{"compound": "PtSnSi", "space_group": "R-3m", "method": "DFT-r2SCAN", "shear modulus [GPa]": 25, "Young's modulus [GPa]": 68}